Simulation summary

Crystal, Space group, Theory, Remark, Result
cubic potassium hexafluorosilicate (111) deposited on cubic rubidium fluoride (100), -, r²SCAN+rVV10, -, work per unit area to separate the interface into two free surfaces 0.305 J m-2; d_min (film–substrate) 2.67 angstrom; interface dipole Δ 0.348 eV
Mg3Te4Zn, No. 215, r²SCAN, -, minimum matching area on 4H-SiC(0001) within 2% lattice mismatch 205 Å²; misfit strain for the best simple match to 4H-SiC(0001) 16.4 %
"zinc-blende boron nitride (110) deposited on orthorhombic cadmium diphosphide (110), lattice match 3", -, r²SCAN+rVV10, -, work per unit area to separate the interface into two free surfaces 0.467 J m-2; d_min (film–substrate) 2.27 angstrom; interface dipole Δ 0.273 eV
Fm-3m NbN(100) on Pnma LaAsTe(001), -, r²SCAN+rVV10, this method failed a lab check: work of separation, work per unit area to separate the interface into two free surfaces 1.06 J m-2
cubic lanthanum monoselenide (100)/tetragonal HgCdTe2(001) [zincblende (100)] interface, -, r²SCAN+rVV10 with HSE06 band edges, this method failed a lab check: a barrier's change between two metals on one substrate, Schottky barrier to the conduction band -0.579 eV; Schottky barrier to the valence band 1.01 eV
rhodium(001) in contact with lithium carbonate (001), -, r²SCAN+rVV10, -, interfacial separation 2.44 angstrom
monolayer magnesium chloride stacked on monolayer bismuth oxyiodide, -, r²SCAN+rVV10 with HSE06 band edges, this method failed a lab check: barrier for holes, VBM of BiOI relative to MgCl2 2.43 eV
monoclinic hafnium trisulfide (001) deposited on B1 holmium nitride (100), -, r²SCAN+rVV10 with HSE06 band edges, 4f levels left out, VBM of HfS3 relative to HoN -1.43 eV; CBM of HfS3 relative to HoN -0.326 eV
hexagonal carbon(0001) deposited on orthorhombic silicon diselenide (110), -, r²SCAN+rVV10, this method failed a lab check: work of separation, work per unit area to separate the interface into two free surfaces 0.193 J m-2
"cubic thorium mononitride (110) deposited on rhombohedral strontium nitride bromide (10-11), lattice match 2", -, r²SCAN+rVV10, -, d_min (film–substrate) 2.16 angstrom; interface dipole Δ 1.44 eV
monoclinic niobium diantimonide (20-1)/orthorhombic yttrium orthoaluminate (001) interface, -, r²SCAN+rVV10 with HSE06 band edges, this method failed a lab check: a barrier's change between two metals on one substrate, Schottky barrier to the conduction band 3.37 eV; Schottky barrier to the valence band 3.99 eV
Fm-3m Ag(100) on I-42m Cu2CdGeTe4(001), -, r²SCAN+rVV10, this method failed a lab check: work of separation, work per unit area to separate the interface into two free surfaces 1.02 J m-2